compound, space group, system, method, remark, result
CsCl-type RhZn, -, -, PBEsol + Boltzmann transport, the same calculation in r2SCAN missed its lab check, phonon contribution to the electrical resistivity at 295 K 5.03 μΩ-cm; phonon contribution to the electrical resistivity at 373 K 6.44 μΩ-cm; phonon contribution to the electrical resistivity at 673 K 11.6 μΩ-cm
lanthanum rhenium silicide (LaRe2Si2), Imma, "r2SCAN-relaxed structure, a < b < c", r2SCAN + SOC + Boltzmann transport with a constant mean free path, the same calculation in r2SCAN missed its lab check; a component's sign depends on the scattering that is assumed; so anisotropic that a polycrystal's value can lie far from the mean, "ordinary Hall coefficient R0 at 295 K in a weak field parallel to a (negative for electron-like carriers) 0.656 ×10⁻¹⁰ m³/C; ordinary low-field Hall coefficient RH for B ∥ b at 295 K (negative for electrons) 2.50 ×10⁻¹⁰ m³/C; low-field ordinary Hall coefficient RH at 295 K for B ∥ c -2.02 ×10⁻¹⁰ m³/C; ordinary Hall coefficient R0 in the weak-field limit at 295 K, averaged over directions (negative for electron-like carriers) 0.379 ×10⁻¹⁰ m³/C"
the reaction MoOCl4* → MoOCl3* + Cl* on Mo(110) precovered with 10.7 O per nm², -, 1.12 nm² cell, rev-vdW-DF2, "this method missed its lab check on clean surfaces' barriers; the layer has a lower arrangement that the search missed; the barrier may be far too high, as the path may not begin at the reactant's lowest pose; the layer rearranges into a higher form than its reference, and a lower one may exist; a lower path, on which other bonds change too, may exist; the clean surface's value is doubtful", "ΔΔE_TS (covered − clean, each vs. gas phase) 3.57 eV"
zinc-blende GaP, F-43m, "N on P's site, neutral, 1e20 defects/cm³", PBEsol (partly with r2SCAN force constants) + T-matrix and Boltzmann transport, the same calculation in r2SCAN missed its lab check, "avg. phonon-defect scattering rate (ΔM only, f = 0.5 THz) 0.00064 ns⁻¹; avg. phonon-defect scattering rate (ΔM only, f = 1 THz) 0.011 ns⁻¹; avg. phonon-defect scattering rate (ΔM only, f = 1.5 THz) 0.064 ns⁻¹; avg. phonon-defect scattering rate (ΔM only, f = 2 THz) 0.28 ns⁻¹; avg. phonon-defect scattering rate (ΔM only, f = 3 THz) 2.7 ns⁻¹"
*CH2CHCHCHO → *CH2CHCHCO + *H over Rh(211), -, -, r2SCAN+rVV10//rev-vdW-DF2, not checked against measurements; the slab's lower magnetic state isn't used, ΔE of reaction with adsorbates at infinite separation 0.03 eV
"Al0.67Sc0.33N in the flat-layer P6_3/mmc-type hexagonal structure (planarity imposed), 16.7% of cation sites occupied by Y", -, "fully relaxed, single Al24Sc16Y8N48 SQS", r2SCAN+rVV10, -, crystal volume per cation-sublattice site 24.28 Å3; ratio of lattice constants c/a 1.267
HfSiO4, I41/amd, "vacancy of Hf next to a vacancy of O, charge -3, spin 1/2, about Cs symmetry, nucleus: Hf with 8 O at 2.11 to 2.26 Å, 3.65 Å from the atom with the most spin", DD-PBE0 on HSE06 geometries, -, Voronoi spin population of the atom 0.012 electrons
[MnCl2(H2O)4](aq) ⇌ [MnCl2(OH)(H2O)]⁻(aq) + 2 H2O + H⁺(aq), -, -, PBE0-D3(BJ)/SMD//B3LYP-D4 with no outer waters and a literature proton hydration energy, the same calculation in ωB97M-V/SMD missed its lab check; the method's mean absolute error on like measurements is 4.1 log units, acidity constant pK_a at 25 °C 10.4
gas-phase reaction SiCl3(NSi2H6) → SiCl3 + NSi2H6, -, NSi2H6: disilylamido, a collision-limit estimate on ωB97M-V//PBE0-D3(BJ), not checked against measurements, upper limit of log10 k∞ (k∞ in s⁻¹) at 200 °C -33.6; upper limit of log10 k∞ (k∞ in s⁻¹) at 300 °C -24.2; upper limit of log10 k∞ (k∞ in s⁻¹) at 400 °C -17.7
"missing O atom with H added, near the boundary of amorphous HfO2 on amorphous InGaZn4O7", -, 0.2 Å into the a-HfO2 from interface 1, HSE06 hybrid DFT, one site in one model; the passivant doesn't stay bonded at the defect, "integrated spin density in charge state +3 0.00 μB; distance from the H atom to its nearest bonded neighbor, O, in the +3 charge state 0.993 Å; IAO atomic charge of H for the defect in charge state +3 0.35 e"
β-Si3N4, -, "carbon replacing silicon next to titanium replacing silicon, charge 0, Cs symmetry, atom: the defect's C, with 4 N as neighbours", r2SCAN meta-GGA, -, single-atom spring constant k_max along the stiffest direction with all other atoms clamped 27.8 eV/Å²; middle eigenvalue of the on-site force-constant matrix with all other atoms held fixed 25.9 eV/Å²; on-site force constant along the softest direction (all other atoms fixed) 25.6 eV/Å²
the reaction Ir(EtCp)(chd)* + O* → Ir(chd)* + cyclo[C(CH2CH3)(O)CHCHCHCH]* on Ir(111), -, "chd: 1,3-cyclohexadiene", r2SCAN+rVV10//rev-vdW-DF2, "the same calculation in rev-vdW-DF2 missed its lab check; the path may rise further; only an estimate, as no saddle converged", activation energy Ea (reference: reactants adsorbed separately) 1.06 eV
yttrium nickel germanide (YNiGe2), Cmcm, axes a < c < b, r2SCAN meta-GGA, -, lattice parameter a 4.095 Å; lattice constant b 16.651 Å; lattice constant c 4.128 Å
Ir/W(100) (single adatom), -, -, r2SCAN+rVV10, the slab's magnetism may be an artefact, d_min(adatom–W) at the saddle point of the lowest-energy hopping path 2.38 Å; elevation above the unadsorbed surface's outermost atom at the activated state of the easiest hop 1.94 Å; Bader charge at the saddle point of the lowest-barrier hop -0.85 e; Hirshfeld spin moment (absolute value) of the diffusing adatom at the top of the lowest hopping barrier 0.01 μB
intermediate of the gas-phase silylation Ir(acac)(CO)2 + SiH2Cl2 → Ir(SiHCl2)(CO)2 + Hacac, -, "singlet, whose only reacting bonds are the old Ir-O and the new Ir-Si; Hacac: acetylacetone (enol), acac: acetylacetonate", PBE0-D3(BJ)//ωB97X-D3(BJ), not checked against measurements, "H_rel (298 K, separated reactants as zero) -52.4 kJ/mol"
"amorphous mixed oxide of indium, gallium and zinc in the atomic proportions 1:3:2", -, "O atom (neighbours Ga at 1.84 Å (which has 4 O), Ga at 1.88 Å (3 O), Zn at 2.03 Å (4 O), Zn at 2.37 Å (5 O); 2.85 Å from the defect) at an O vacancy (charge +1; the missing O was bonded to 1 In, 1 Ga and 2 Zn; nearest metals Ga at 1.6 Å, Zn at 1.8 Å, In at 2.6 Å, Zn at 2.8 Å and Ga at 3.4 Å)", LAK on r2SCAN geometries, not checked against measurements; a learned potential made the glass; this form is never the stable one in HSE06, oxygen-17 isotropic hyperfine coupling (HFC) -54.0 MHz; smallest-magnitude principal value of the ¹⁷O hyperfine tensor -43.3 MHz; principal value of A(¹⁷O) with the second-largest magnitude -43.5 MHz; ¹⁷O hyperfine tensor eigenvalue of greatest magnitude -75.3 MHz
vacuum-separated Hf0.5Zr0.5O2 (001) slab containing 6 cation planes and constructed from the non-centrosymmetric orthorhombic structure (space group Pca2_1), -, "polar c axis, alternating Hf and Zr planes, 2 O per 26 Å² cell on each surface replaced by 2 F apiece, surfaces labeled by the as-cut polarization", LDA on r2SCAN+rVV10 geometries, not checked against measurements, E(parent bulk) − E(monoclinic P21/c bulk) 43.9 meV per cation
Ta(CH3)4Cl adsorbed on the (110) facet of Al3Ta with Al as the terminating layer, -, -, optB88-vdW//rev-vdW-DF2, the same calculation in rev-vdW-DF2 missed its lab check, "energy of formation from Ta(s), CH4(g), HCl(g) and H2(g) 1.12 eV"
Fe/Co(0001) (single adatom), -, -, transition-state theory on RPBE, "the same calculation in r2SCAN+rVV10 missed its lab check on barriers; only a scale, as the barrier is under 3 kT", hop frequency per pathway in the easiest direction at 250 °C 1.3e+11 s⁻¹; hop frequency per pathway in the easiest direction at 400 °C 2.4e+11 s⁻¹
reaction 4/9 RhAl(s) + AlH(CH3)2(g) → 2/9 Rh2Al5(s) + 1/12 Al4C3(s) + 7/4 CH4(g), -, -, optB88-vdW//rev-vdW-DF2, "this method missed its lab check, putting depositions too far uphill", electronic energy of reaction -1.73 eV; Gibbs free energy of reaction at 200 °C and 1 bar partial pressure of each gas -1.73 eV; Gibbs free energy of reaction at 300 °C and 1 bar partial pressure of each gas -1.75 eV; Gibbs free energy of reaction at 400 °C and 1 bar partial pressure of each gas -1.77 eV
otherwise H-covered AlN(0001), -, "reaction NH2* + H* → NH3(g) (recombinative desorption) at two neighbouring top atoms (Al-NH2 and Al-H), H on three top atoms in four, 1.00 nm² cell", RPBE//r2SCAN+rVV10, not checked against measurements; the path was followed in a higher electronic state; the surface rearranged as it relaxed, "reaction energy (to the adsorbed products, before desorption) 1.71 eV; gaseous product desorption energy 1.60 eV"
SiH4 on the (111) face of fluorinated bixbyite Y2O3 with 3.1 bridging F/nm², -, "undissociated, 0.52 molecules/nm²", RPBE-D3//r2SCAN+rVV10, not checked against measurements, "adsorption energy, negative when adsorption is favourable -0.18 eV"
the reaction SiClF3* → SiF3* + Cl* on Si-terminated CoSi2(111), -, -, harmonic transition-state theory on optB88-vdW//rev-vdW-DF2, the same calculation in rev-vdW-DF2 missed its lab check on barriers, "log10 of the rate constant of the forward reaction in s⁻¹ at 200 °C 1.3; log10 of the rate constant of the forward reaction in s⁻¹ at 300 °C 3.2; log10 of the rate constant of the forward reaction in s⁻¹ at 400 °C 4.5; log10 of the backward rate constant in site⁻¹ s⁻¹ at 300 °C and unit coverages -2.0; log10 γ at 300 °C, γ = reaction probability per gas-surface collision -9.8"
dissociative electron attachment to gas-phase SiCl(NH2) producing SiCl⁻ and NH2, -, -, B2GP-PLYP-D3(BJ)//ωB97X-D3(BJ), not checked against measurements, thermodynamic energy threshold E_thr at 0 K 3.29 eV